Relaxed structures from a DFT study of these cases:
- an O vacancy with added N near the interface of amorphous Hf0.5Zr0.5O2 on amorphous SiO2
- an O vacancy near the interface of amorphous Hf0.5Zr0.5O2 on amorphous SiO2

They can include metastable forms and reference structures, such as a clean host or a free molecule. Learned potentials proposed many of the starting structures, and made any amorphous part.

A periodic cell (Hf20NO149Si35Zr20, charge +2, net moment 1 μB), relaxed in r2SCAN:
225
Lattice="11 0 0 0 11 0 0 0 24.4819" pbc="T T T"
O 7.009 3.712 0.07
Hf 7.958 7.377 0.094
Si 7.951 2.387 0.159
Zr 3.222 10.768 0.253
O 0.665 8.686 0.466
O 1.112 3.309 0.61
Hf 4.248 7.594 0.924
O 6.992 1.286 0.953
O 9.26 2.811 1.067
Zr 10.519 4.702 1.138
O 6.162 8.023 1.202
O 1.514 0.266 1.321
Hf 10.724 10.297 1.263
O 8.992 8.741 1.383
O 8.621 5.897 1.5
Zr 7.229 10.113 1.475
O 3.924 0.885 1.908
O 9.026 0.167 2.022
O 3.327 9.257 1.965
Zr 2.177 2.127 2.085
O 0.565 5.936 2.356
O 4.147 3.367 2.509
O 3.369 6.716 2.534
Hf 5.635 1.961 2.692
O 0.182 1.638 3.014
O 7.336 3.039 3.002
O 0.189 9.128 2.975
O 5.808 10.817 2.958
Hf 9.211 1.944 3.096
O 9.751 4.175 3.232
Hf 7.81 5.024 3.206
Hf 1.652 7.707 3.338
O 7.493 9.123 3.303
Zr 9.31 8.284 3.424
O 1.641 3.59 3.576
Zr 3.699 10.476 3.56
Zr 3.925 5.048 3.67
O 5.895 5.517 3.66
O 2.508 1.027 3.965
Zr 0.292 5.081 4.35
O 8.16 0.644 4.393
O 8.318 6.661 4.361
O 10.925 7.194 4.519
O 5.316 1.711 4.649
O 2.726 8.794 4.632
O 2.163 6.01 4.71
Zr 6.694 10.12 4.87
Hf 1.055 1.983 4.983
O 9.957 2.402 5.211
O 4.687 10.206 5.304
O 3.869 3.914 5.402
O 9.17 9.114 5.36
O 7.566 4.442 5.457
O 0.23 0.185 5.599
O 6.167 8.21 5.569
O 4.457 6.371 5.686
Zr 6.543 6.242 5.806
O 1.279 3.874 5.9
Zr 9.181 0.406 6.123
O 10.147 5.347 6.061
Zr 9.827 7.4 6.347
Hf 4.181 8.431 6.27
Hf 4.442 2.189 6.355
O 2.396 1.544 6.647
Zr 9.006 3.693 6.604
Hf 2.844 5.272 6.64
O 7.282 10.714 6.762
O 8.064 6.802 7.182
O 0.477 8.285 7.17
Zr 0.921 10.327 7.227
O 8.424 1.882 7.277
O 4.837 0.602 7.645
O 5.938 2.902 7.61
O 2.766 9.627 7.553
O 3.349 6.981 7.735
O 0.169 3.191 7.819
O 1.218 5.723 7.838
O 9.897 10.428 7.841
O 3.46 3.741 7.987
O 5.102 8.811 8.045
O 5.897 5.761 8.167
Zr 6.776 1.005 8.284
O 8.917 4.366 8.537
Zr 1.95 2.287 8.573
Hf 1.66 7.603 8.732
O 0.921 0.552 8.843
Zr 10.929 4.747 9.144
Hf 4.082 10.349 9.109
Hf 5.217 4.083 9.217
Hf 7.9 6.148 9.177
O 9.923 6.696 9.184
Hf 4.849 7.335 9.449
O 3.378 1.34 9.665
O 6.118 10.535 9.672
O 8.41 1.168 9.762
O 6.861 7.701 9.805
O 3.172 8.482 9.832
O 0.451 8.995 9.856
Zr 10.133 10.826 9.878
O 5.874 2.356 10.236
O 1.425 3.541 10.214
O 6.966 4.631 10.237
O 4.002 5.598 10.214
O 1.126 6.298 10.291
Hf 8.059 2.948 10.702
O 9.089 9.254 10.786
O 9.932 3.754 10.912
Zr 10.498 7.638 11.01
Zr 7.064 9.402 11.066
O 10.759 0.979 11.338
O 8.72 6.479 11.433
O 5.1 8.326 11.4
O 4.08 10.637 11.377
Hf 4.273 1.69 11.55
N 3.66 3.795 11.69
Hf 0.431 2.729 11.837
Hf 2.422 5.595 11.848
Si 4.234 9.341 12.345
O 7.347 10.895 12.305
O 2.365 1.739 12.478
O 7.883 2.46 12.546
O 0.943 7.107 12.506
O 7.284 8.092 12.947
O 1.097 4.436 12.983
Si 8.368 6.858 12.967
O 2.81 9.021 13.013
O 5.485 1.581 13.071
Si 7.062 1.212 13.2
O 3.557 6.288 13.288
O 9.748 7.612 13.435
O 5.276 9.626 13.582
Si 1.796 1.451 14.006
O 0.45 2.39 13.97
O 7.863 5.73 13.964
Si 0.259 7.201 13.988
O 1.375 10.913 14.148
Si 6.355 8.619 14.245
Si 2.059 9.476 14.388
O 9.625 3.968 14.532
Si 0.264 4.186 14.568
Si 4.418 6.173 14.648
O 7.548 0.945 14.711
O 4.996 4.656 14.747
O 5.617 7.287 14.743
O 0.303 5.859 14.809
O 0.883 8.447 14.768
O 2.882 1.893 15.077
Si 8.409 4.795 15.202
O 7.385 9.358 15.241
O 3.143 9.528 15.556
O 7.207 3.887 15.804
Si 7.917 10.822 15.799
O 3.564 6.428 16.009
O 0.774 3.818 16.072
Si 5.605 3.907 16.071
O 9.486 10.914 16.209
O 5.055 2.403 16.32
O 8.909 5.768 16.396
Si 3.534 1.914 16.569
O 0.539 1.34 17.032
Si 3.508 9.913 17.075
O 7.184 0.113 17.196
O 3.337 0.495 17.283
Si 1.059 2.873 17.346
O 5.074 9.683 17.273
O 5.048 4.734 17.363
Si 10.179 0.589 17.527
O 2.671 2.915 17.501
Si 4.226 6.134 17.473
O 5.363 7.206 17.844
Si 8.978 5.752 18.015
O 2.641 9.008 18.076
Si 6.285 10.217 18.169
O 9.297 1.732 18.284
O 10.267 6.574 18.53
O 8.923 4.247 18.557
O 3.08 6.38 18.59
O 0.345 3.315 18.736
O 7.695 6.407 18.677
O 10.412 10.465 18.673
O 7.052 8.917 18.753
Si 6.511 7.407 18.948
Si 9.785 3.034 19.126
Si 2.655 7.843 19.203
O 5.899 0.133 19.44
O 1.203 7.716 19.827
Si 10.679 7.246 19.94
Si 9.847 10.173 20.171
O 9.82 8.568 20.337
O 5.967 7.092 20.439
O 3.681 8.34 20.371
O 8.364 10.754 20.433
Si 6.912 0.42 20.666
O 9.543 2.862 20.731
O 7.076 2.008 20.853
O 10.466 6.165 21.147
O 10.826 10.908 21.249
Si 4.69 7.513 21.332
Si 8.22 2.8 21.672
O 3.843 6.254 21.885
O 7.661 4.269 22.046
O 6.226 10.836 22.005
O 5.282 8.43 22.55
Si 0.342 0.341 22.706
O 0.905 1.881 22.732
Si 10.607 6.599 22.705
O 0.986 7.517 22.662
O 5.103 4.191 22.849
O 2.491 4.121 22.934
Si 3.789 5.119 23.047
O 1.649 10.295 23.045
O 8.438 2.035 23.119
Si 6.046 9.732 23.134
Si 6.613 4.61 23.24
O 9.353 7.449 23.215
O 6.732 6.147 23.641
Si 1.518 8.684 23.605
Si 1.858 2.822 23.661
O 10.721 5.377 23.79
O 10.347 0.035 23.917
O 7.438 9.374 23.9
O 3.092 8.631 24.017
O 2.981 1.831 24.304
O 5.199 10.343 24.401
O 3.853 5.9 24.462

A periodic cell (Hf20NO149Si35Zr20, charge +3), relaxed in r2SCAN:
225
Lattice="11 0 0 0 11 0 0 0 24.4819" pbc="T T T"
Si 7.935 2.332 0.233
O 7.032 3.72 0.229
Zr 3.254 10.714 0.284
O 0.656 8.629 0.448
O 1.156 3.263 0.554
Hf 4.276 7.54 0.945
O 6.979 1.228 1.013
O 9.263 2.759 1.099
Zr 10.627 4.665 1.095
O 8.739 5.789 1.19
O 6.196 8.006 1.227
Hf 10.745 10.235 1.287
O 1.534 0.19 1.366
O 8.972 8.655 1.422
Zr 7.215 10.033 1.522
O 3.955 0.807 1.925
O 3.365 9.189 1.995
O 9.041 0.096 2.063
Zr 2.211 2.093 2.064
O 0.526 5.957 2.373
O 4.156 3.257 2.514
O 3.341 6.624 2.521
Hf 7.761 4.91 2.714
Hf 5.628 1.871 2.769
O 0.189 1.668 3.01
O 7.34 2.939 3.039
O 0.174 9.034 2.998
O 5.802 10.743 3.035
Hf 9.218 1.882 3.11
O 9.679 4.174 3.167
Hf 1.636 7.613 3.34
O 1.698 3.633 3.419
O 5.853 5.351 3.44
O 7.52 9.107 3.375
Zr 9.309 8.216 3.484
Zr 3.683 10.418 3.6
Zr 3.8 4.93 3.651
O 2.528 1.022 3.96
O 8.179 6.466 3.971
Zr 0.216 5.013 4.363
O 8.18 0.566 4.467
O 10.867 7.125 4.619
O 2.749 8.701 4.622
O 5.304 1.629 4.745
O 2.094 5.971 4.713
Hf 1.055 2.035 4.945
Zr 6.677 10.066 4.945
O 9.888 2.379 5.213
Zr 6.528 6.164 5.345
O 3.742 3.806 5.437
O 4.651 10.138 5.381
O 0.22 0.173 5.529
O 6.131 8.155 5.538
O 9.125 8.964 5.471
O 7.213 4.285 5.635
O 4.449 6.229 5.557
O 1.118 3.861 5.873
O 9.939 5.261 5.996
Zr 9.227 0.374 6.151
Hf 4.171 8.245 6.213
Hf 4.301 2.113 6.377
Zr 8.797 3.664 6.494
Zr 9.901 7.327 6.484
O 2.301 1.418 6.576
Hf 2.631 5.11 6.617
O 7.346 10.591 6.865
O 7.948 6.658 7.014
O 8.314 1.843 7.243
O 0.332 8.567 7.224
Zr 1.246 10.648 7.167
O 2.744 9.359 7.441
O 5.764 2.838 7.702
O 0.906 5.904 7.684
O 3.248 6.811 7.714
O 4.694 0.601 7.801
O 10.396 0.034 7.999
O 3.224 3.65 8.115
O 5.023 8.664 8.072
Zr 6.729 0.933 8.284
O 0.319 3.099 8.344
O 5.666 5.699 8.336
O 8.827 4.222 8.558
Hf 1.6 7.717 8.576
Hf 7.691 6.077 8.929
O 2.144 0.363 9.02
Hf 3.98 10.176 9.047
O 9.704 6.744 9.123
Zr 10.883 4.846 9.201
Zr 1.866 2.365 9.251
Hf 5.067 3.973 9.285
Hf 4.739 7.207 9.499
O 6.101 10.442 9.632
O 8.48 1.121 9.685
O 6.855 7.64 9.799
O 3.086 8.412 9.84
O 0.385 9.125 9.867
Zr 10.213 10.929 9.951
O 6.12 2.243 10.2
O 6.875 4.603 10.227
O 1.047 6.422 10.211
Hf 8.168 3.062 10.339
O 3.842 5.514 10.411
O 3.642 2.737 10.55
O 0.248 1.462 10.748
O 1.253 3.877 10.698
O 9.738 4.17 10.928
Zr 10.405 7.669 10.895
O 9.071 9.431 10.887
Zr 7.048 9.33 10.987
O 5.098 8.341 11.341
O 4.051 10.706 11.282
O 8.762 6.713 11.678
Hf 5.052 1.519 11.758
Hf 2.242 5.449 11.79
N 3.563 3.163 11.967
O 6.949 0.198 12.056
Hf 10.835 2.909 12.131
Si 4.197 9.363 12.218
O 8.739 2.203 12.261
O 2.935 1.913 12.473
O 0.629 7.021 12.52
O 2.872 8.772 12.894
O 7.217 8.263 12.999
Si 7.557 1.348 13.066
O 6.221 2.272 13.163
Si 8.327 7.045 13.177
O 0.94 4.327 13.285
O 3.335 6.062 13.31
O 5.177 9.788 13.487
O 0.46 1.776 13.637
Si 2.014 1.533 13.868
O 9.574 7.764 13.924
O 2.273 10.973 13.945
Si 0.153 7.418 14.042
O 7.732 5.85 14.07
Si 6.172 8.722 14.225
Si 2.291 9.415 14.282
O 8.052 0.77 14.469
O 9.65 4.175 14.469
O 0.843 8.778 14.531
Si 4.293 6.133 14.603
O 5.369 7.38 14.554
O 5.033 4.695 14.739
Si 0.225 4.596 14.778
O 2.733 2.326 15.038
O 0.415 6.181 15.028
Si 8.336 4.853 15.218
O 7.182 9.405 15.28
O 3.208 9.185 15.567
O 7.206 3.839 15.78
Si 7.946 10.792 15.759
O 3.516 6.357 16.013
O 0.635 3.841 16.121
Si 5.594 3.923 16.059
O 4.968 2.441 16.302
O 9.44 10.733 16.376
Si 3.422 2.004 16.484
O 8.913 5.707 16.451
O 3.148 0.47 16.855
O 7.06 0.326 16.991
O 0.42 1.353 17.029
Si 3.462 9.901 17
O 5.013 9.837 17.31
Si 0.957 2.861 17.384
O 5.095 4.769 17.365
Si 4.277 6.183 17.446
Si 10.13 0.546 17.616
O 2.569 2.873 17.551
O 5.434 7.286 17.665
Si 8.946 5.723 18.075
O 2.636 9.106 18.12
Si 6.302 10.38 18.064
O 9.22 1.69 18.352
O 10.282 6.487 18.54
O 7.126 9.054 18.519
O 3.193 6.482 18.609
O 8.806 4.232 18.655
O 7.71 6.511 18.666
O 0.242 3.313 18.761
Si 6.543 7.565 18.806
O 10.46 10.475 18.773
Si 9.695 3.009 19.186
Si 2.666 7.911 19.223
O 5.982 0.226 19.39
O 1.191 7.723 19.763
Si 10.694 7.205 19.926
Si 9.85 10.116 20.236
O 5.956 7.334 20.296
O 9.797 8.503 20.328
O 3.604 8.381 20.469
O 8.37 10.716 20.492
Si 6.929 0.417 20.683
O 9.524 2.832 20.798
O 7.074 2.001 20.917
O 10.55 6.11 21.127
Si 4.713 7.543 21.305
O 10.829 10.81 21.328
Si 8.211 2.775 21.754
O 4 6.18 21.816
O 6.179 10.791 21.968
O 7.704 4.249 22.176
O 1.065 7.505 22.624
O 5.317 8.384 22.573
Si 0.379 0.302 22.748
O 0.955 1.834 22.702
Si 10.711 6.554 22.677
O 2.561 4.064 22.883
O 5.152 4.124 22.937
Si 3.845 5.084 23.014
Si 6.06 9.712 23.132
O 1.687 10.264 23.084
O 8.38 1.985 23.189
O 9.433 7.399 23.154
Si 6.636 4.591 23.35
Si 1.919 2.774 23.622
Si 1.554 8.65 23.614
O 6.712 6.138 23.707
O 10.878 5.35 23.758
O 7.473 9.378 23.881
O 10.386 0.038 23.97
O 3.12 8.593 24.054
O 3.011 1.771 24.307
O 3.843 5.892 24.415
O 5.232 10.305 24.416
Hf 8.028 7.403 24.479

A periodic cell (Hf20NO149Si35Zr20, charge +3), relaxed in r2SCAN:
225
Lattice="11 0 0 0 11 0 0 0 24.4819" pbc="T T T"
Hf 7.976 7.388 0.033
Si 7.964 2.39 0.148
O 7.009 3.714 0.087
Zr 3.209 10.762 0.226
O 0.662 8.656 0.418
O 1.124 3.303 0.542
O 7.009 1.272 0.933
Hf 4.272 7.598 0.901
O 9.28 2.82 1.042
Zr 10.586 4.719 1.104
O 6.191 8.028 1.213
Hf 10.729 10.27 1.196
O 1.504 0.258 1.314
O 8.664 5.858 1.351
O 8.994 8.729 1.37
Zr 7.243 10.1 1.467
O 3.926 0.864 1.864
O 9.077 0.181 2.004
Zr 2.205 2.155 2.022
O 3.285 9.22 1.971
O 0.582 5.992 2.336
O 4.201 3.331 2.412
O 3.383 6.707 2.507
Hf 5.666 1.933 2.625
O 7.362 3.015 2.941
O 0.204 9.124 2.944
O 5.793 10.804 2.924
O 0.237 1.768 3.01
Hf 7.806 4.997 2.991
Hf 9.258 1.967 3.055
O 9.754 4.224 3.191
Hf 1.665 7.699 3.281
O 7.545 9.201 3.325
O 1.783 3.702 3.41
Zr 9.34 8.305 3.409
O 5.87 5.49 3.509
Zr 3.668 10.489 3.525
Zr 3.839 4.973 3.569
O 2.568 1.102 3.942
O 8.248 6.648 4.165
O 8.197 0.676 4.374
Zr 0.323 5.079 4.356
O 10.897 7.179 4.523
O 5.425 1.688 4.623
O 2.691 8.811 4.643
O 2.165 6.047 4.686
Zr 6.67 10.214 4.842
Hf 1.123 2.111 4.941
O 9.964 2.478 5.202
O 4.648 10.248 5.282
O 3.931 3.921 5.363
O 7.461 4.426 5.365
O 9.226 9.081 5.372
O 0.274 0.293 5.548
Zr 6.516 6.299 5.453
O 6.145 8.285 5.484
O 4.467 6.39 5.641
O 1.273 3.919 5.88
O 10.106 5.344 6.045
Zr 9.232 0.479 6.083
Hf 4.163 8.433 6.198
Hf 4.5 2.19 6.282
Zr 9.814 7.381 6.346
Zr 8.885 3.747 6.5
O 2.472 1.584 6.586
Hf 2.804 5.223 6.583
O 7.322 10.731 6.745
O 7.955 6.693 7.054
Zr 0.975 10.242 7.06
O 0.5 8.214 7.161
O 8.455 1.91 7.26
O 2.827 9.592 7.491
O 4.859 0.631 7.645
O 6.001 2.896 7.607
O 3.367 6.944 7.745
O 9.971 10.442 7.76
O 1.235 5.674 7.934
O 3.489 3.721 7.961
O 5.153 8.836 8.006
Zr 6.831 0.966 8.274
O 0.205 3.027 8.35
O 5.739 5.772 8.398
Zr 1.993 2.232 8.492
O 8.952 4.38 8.48
O 1.132 0.377 8.707
Hf 1.683 7.586 8.748
Hf 7.812 6.103 9.024
Hf 4.047 10.42 9.08
Hf 5.227 3.938 9.182
Zr 10.897 4.768 9.197
O 9.823 6.718 9.187
Hf 4.926 7.455 9.328
O 8.43 1.159 9.744
O 3.416 1.376 9.678
O 6.087 10.531 9.68
O 6.949 7.722 9.776
O 3.196 8.485 9.81
O 0.459 8.992 9.81
Zr 10.252 10.806 9.757
O 7.025 4.577 10.185
O 5.868 2.36 10.31
O 1.093 6.37 10.39
O 1.785 3.631 10.521
O 3.719 5.098 10.503
Hf 8.153 2.948 10.681
O 9.13 9.335 10.784
O 10.038 3.784 10.956
Zr 10.41 7.665 10.954
O 10.956 1.045 11.091
Zr 7.096 9.424 11.077
N 3.194 3.957 11.164
O 5.131 8.358 11.335
O 4.008 10.681 11.394
Hf 4.216 1.722 11.569
O 8.811 6.573 11.685
Hf 0.429 2.662 12.011
Hf 2.139 5.673 12.121
Si 4.218 9.329 12.28
O 7.302 10.922 12.306
O 2.41 1.9 12.529
O 7.953 2.454 12.525
O 0.603 7.076 12.668
O 2.836 8.8 12.933
O 5.486 1.678 13.046
O 7.213 8.128 12.994
Si 7.052 1.26 13.186
Si 8.311 6.913 13.175
O 1.002 4.417 13.306
O 3.45 6.183 13.435
O 5.202 9.667 13.545
O 0.33 1.987 13.882
Si 1.843 1.446 14.03
O 7.714 5.699 14.031
O 9.506 7.659 13.991
O 1.875 10.873 14.117
Si 0.073 7.355 14.208
Si 6.254 8.665 14.262
Si 2.223 9.348 14.36
O 7.5 0.989 14.706
O 9.645 4.131 14.666
O 5.516 7.325 14.741
Si 0.223 4.494 14.826
O 5.026 4.65 14.838
Si 4.393 6.142 14.758
O 0.844 8.632 14.751
O 2.809 2.127 15.089
O 0.372 6.085 15.121
Si 8.315 4.84 15.292
O 7.251 9.418 15.269
O 3.276 9.174 15.545
Si 7.832 10.866 15.808
O 7.205 3.829 15.892
O 0.783 3.783 16.137
O 3.577 6.355 16.14
Si 5.6 3.853 16.153
O 9.404 10.915 16.209
O 5.037 2.346 16.34
Si 3.503 1.882 16.538
O 8.753 5.866 16.465
O 3.268 0.367 16.987
O 0.489 1.299 17.031
Si 3.519 9.787 17.023
O 7.096 0.173 17.201
Si 1.053 2.794 17.403
O 5.059 9.623 17.369
Si 10.119 0.562 17.527
O 5.045 4.639 17.47
O 2.659 2.775 17.591
Si 4.299 6.083 17.579
O 5.514 7.108 17.826
Si 8.977 5.769 18.071
O 2.622 8.98 18.078
Si 6.288 10.211 18.196
O 9.262 1.708 18.308
O 8.953 4.229 18.498
O 10.318 6.555 18.499
O 3.2 6.4 18.718
O 7.126 8.923 18.709
O 10.344 10.421 18.652
O 0.342 3.253 18.779
O 7.794 6.413 18.911
Si 6.584 7.423 18.986
Si 9.768 3.013 19.132
Si 2.674 7.861 19.25
O 5.893 0.089 19.486
O 1.212 7.706 19.831
Si 10.692 7.229 19.922
Si 9.823 10.139 20.166
O 9.815 8.534 20.332
O 3.652 8.412 20.434
O 5.955 7.191 20.453
O 8.35 10.723 20.49
Si 6.905 0.412 20.701
O 9.522 2.88 20.733
O 7.069 2.004 20.848
O 10.484 6.133 21.116
O 10.839 10.885 21.204
Si 4.678 7.559 21.355
Si 8.202 2.806 21.67
O 3.859 6.269 21.878
O 6.196 10.87 22.048
O 7.649 4.273 22.056
O 1.009 7.512 22.612
O 5.282 8.436 22.597
Si 0.352 0.331 22.656
O 0.916 1.869 22.669
Si 10.637 6.585 22.666
O 2.5 4.12 22.887
O 5.099 4.188 22.859
Si 3.788 5.126 23.03
O 1.655 10.287 23.016
O 8.43 2.036 23.11
O 9.375 7.433 23.171
Si 6.043 9.747 23.158
Si 6.604 4.612 23.251
Si 1.866 2.813 23.596
O 6.71 6.153 23.646
Si 1.53 8.672 23.565
O 10.781 5.38 23.757
O 10.353 0.031 23.867
O 7.454 9.391 23.889
O 3.096 8.632 24.005
O 2.979 1.814 24.254
O 3.84 5.905 24.45
O 5.202 10.319 24.447

A periodic cell (Hf20NO149Si35Zr20, charge +4, net moment 1 μB), relaxed in r2SCAN:
225
Lattice="11 0 0 0 11 0 0 0 24.4819" pbc="T T T"
Hf 8.006 7.345 0.027
Si 7.978 2.338 0.146
O 7.006 3.659 0.137
Zr 3.212 10.739 0.181
O 0.65 8.632 0.395
O 1.153 3.261 0.518
Hf 4.313 7.606 0.821
O 7.022 1.207 0.919
O 9.307 2.762 1.023
Zr 10.629 4.68 1.061
O 6.235 8.01 1.236
Hf 10.75 10.255 1.183
O 1.533 0.232 1.296
O 8.725 5.766 1.259
O 9.01 8.671 1.388
Zr 7.254 10.032 1.467
O 3.951 0.83 1.828
O 3.283 9.186 1.94
O 9.096 0.137 2.017
Zr 2.238 2.128 1.99
O 0.596 6.001 2.307
O 4.235 3.298 2.357
O 3.438 6.68 2.43
Hf 5.7 1.893 2.551
O 7.408 2.947 2.919
Hf 7.858 4.927 2.885
O 0.248 9.114 2.924
O 5.807 10.754 2.915
O 0.28 1.707 2.996
Hf 9.297 1.914 3.049
O 9.798 4.173 3.162
Hf 1.724 7.685 3.181
O 1.782 3.672 3.363
O 5.93 5.434 3.419
Zr 9.393 8.321 3.433
O 7.607 9.225 3.359
Zr 3.905 4.96 3.493
Zr 3.719 10.459 3.496
O 2.67 1.112 3.964
O 8.292 6.613 4.025
Zr 0.35 5.088 4.302
O 8.273 0.65 4.423
O 10.968 7.202 4.539
O 2.814 8.75 4.544
O 5.542 1.637 4.569
O 2.223 6.029 4.617
Hf 1.155 2.107 4.898
Zr 6.705 10.229 4.854
O 10.019 2.421 5.219
O 3.914 3.82 5.25
O 7.5 4.399 5.332
Zr 6.619 6.278 5.332
O 4.665 10.284 5.33
O 6.163 8.266 5.388
O 0.35 0.218 5.483
O 9.25 9.056 5.452
O 4.557 6.279 5.569
O 1.282 3.918 5.849
O 10.115 5.331 5.954
Zr 9.325 0.443 6.114
Hf 4.51 2.123 6.141
Hf 4.203 8.328 6.079
Zr 9.94 7.379 6.362
Zr 8.934 3.723 6.467
Hf 2.827 5.197 6.497
O 2.415 1.513 6.601
O 7.388 10.678 6.786
O 7.99 6.648 7.007
Zr 1.25 10.521 7.096
O 0.475 8.438 7.189
O 8.527 1.874 7.293
O 6.107 2.793 7.423
O 2.875 9.406 7.356
O 3.392 6.897 7.663
O 3.62 3.736 7.771
O 4.712 0.816 7.863
O 1.217 5.745 7.908
O 5.192 8.796 7.906
O 10.44 10.928 7.922
Zr 6.889 0.906 8.32
O 9.144 4.373 8.424
O 5.718 5.673 8.456
Zr 2.323 2.293 8.594
O 0.573 3.036 8.561
Hf 1.689 7.655 8.656
O 2.167 0.302 8.931
Hf 7.863 6.02 8.944
Hf 4.026 10.248 8.945
Hf 5.385 3.699 9.03
O 9.815 6.724 9.217
Hf 4.997 7.409 9.242
Zr 0.045 4.793 9.339
O 6.12 10.409 9.619
O 8.541 1.019 9.747
O 3.236 8.423 9.741
O 6.999 7.645 9.752
O 0.466 9.092 9.829
Zr 10.309 10.852 9.926
O 6.164 2.12 10.14
O 3.734 2.794 10.088
O 7.117 4.443 10.074
O 1.099 6.571 10.406
Hf 8.206 2.826 10.653
O 0.243 1.191 10.943
Zr 10.358 7.722 10.916
O 9.124 9.399 10.865
O 9.958 3.788 10.969
O 1.516 4.189 10.985
O 3.943 5.676 10.966
Zr 7.08 9.378 11.068
N 4.533 4.707 11.227
O 3.94 10.683 11.236
O 5.112 8.34 11.268
Hf 4.353 1.626 11.622
O 8.813 6.675 11.8
Hf 0.423 2.811 12.046
Si 4.134 9.296 12.158
Hf 1.773 5.758 12.291
O 7.14 10.946 12.257
O 2.593 2.074 12.518
O 8.104 2.373 12.521
O 0.37 7.144 12.754
O 2.771 8.716 12.827
O 7.107 8.153 13.008
O 5.585 1.902 13.062
Si 7.096 1.281 13.182
Si 8.243 6.982 13.268
O 0.77 4.47 13.507
O 3.235 6.072 13.543
O 5.064 9.692 13.452
O 0.408 1.863 13.794
O 2.203 10.912 13.923
Si 1.953 1.482 13.956
O 7.641 5.741 14.086
O 9.346 7.769 14.179
Si 6.088 8.684 14.23
Si 10.919 7.507 14.321
Si 2.229 9.364 14.27
O 0.753 8.829 14.638
O 7.498 0.971 14.693
O 5.33 7.339 14.656
Si 4.248 6.121 14.812
O 9.547 4.199 14.893
O 4.931 4.652 14.905
Si 0.097 4.636 15.035
O 2.754 2.188 15.124
O 0.27 6.25 15.251
O 7.066 9.438 15.254
Si 8.178 4.913 15.4
O 3.184 9.087 15.52
Si 7.735 10.842 15.813
O 7.1 3.856 15.961
Si 5.497 3.842 16.216
O 3.516 6.369 16.231
O 9.3 10.843 16.238
O 0.746 3.877 16.268
O 4.971 2.32 16.383
Si 3.435 1.853 16.56
O 8.553 5.976 16.559
O 3.202 0.309 16.894
O 0.376 1.313 16.991
Si 3.452 9.732 16.992
O 6.966 0.193 17.174
Si 0.982 2.77 17.448
O 4.988 9.556 17.36
Si 10.03 0.551 17.52
O 4.925 4.591 17.543
Si 4.274 6.077 17.647
O 2.582 2.686 17.65
O 5.564 7.026 17.82
Si 8.91 5.791 18.134
O 2.575 8.976 18.098
Si 6.215 10.184 18.169
O 9.156 1.696 18.285
O 8.916 4.229 18.468
O 10.285 6.556 18.487
O 7.122 8.92 18.626
O 10.295 10.431 18.658
O 0.268 3.18 18.836
O 3.225 6.446 18.813
Si 6.585 7.436 18.995
Si 9.679 2.987 19.124
O 7.8 6.423 19.083
Si 2.638 7.894 19.304
O 5.821 0.028 19.483
O 1.162 7.724 19.834
Si 10.652 7.228 19.913
Si 9.765 10.129 20.164
O 9.762 8.524 20.329
O 5.909 7.322 20.448
O 3.566 8.448 20.532
O 8.287 10.704 20.483
Si 6.829 0.36 20.699
O 9.412 2.848 20.717
O 6.961 1.952 20.885
O 10.47 6.11 21.09
O 10.775 10.873 21.207
Si 4.632 7.562 21.379
Si 8.115 2.761 21.673
O 3.877 6.21 21.828
O 6.127 10.77 22.034
O 7.592 4.23 22.09
Si 0.321 0.319 22.641
O 0.9 1.851 22.645
Si 10.652 6.542 22.638
O 1.012 7.482 22.589
O 5.26 8.337 22.691
O 2.487 4.094 22.851
O 5.073 4.141 22.924
Si 3.77 5.1 23.008
O 1.622 10.271 22.989
O 8.393 1.986 23.101
O 9.387 7.377 23.16
Si 6.042 9.675 23.174
Si 6.576 4.568 23.307
Si 1.51 8.658 23.533
Si 1.873 2.779 23.556
O 10.826 5.331 23.719
O 6.688 6.105 23.717
O 10.342 0.034 23.875
O 7.474 9.347 23.875
O 3.075 8.638 23.971
O 2.994 1.778 24.204
O 3.798 5.919 24.404
O 5.212 10.237 24.477
